MoCl5 adsorbed on a full inhibitor layer of 2,2,6,6-tetramethyl-3,5-heptanedione (enol) (bound by Hthd + OH* → C11H19O2* + H2O; 1.8 per nm²), less one molecule per cell, on a-Al2O3 with a surface OH coverage of 7.2 per nm² (in-plane cell area 1.11 nm²) was studied in r²SCAN+rVV10 (remark: energies may be too low, as the slab itself rearranged; one patch of a glass that a learned potential made; the slab has a lower form), where its shortest distance from the molecule's Cl to the surface's H equals 2.23 Å, its shortest distance from the molecule's Mo to the surface's O equals 2.04 Å, its height of the precursor's Mo above the undisturbed layer's top heavy atom equals -2.0 Å and its net Bader charge of the adsorbed molecule equals -0.24 e.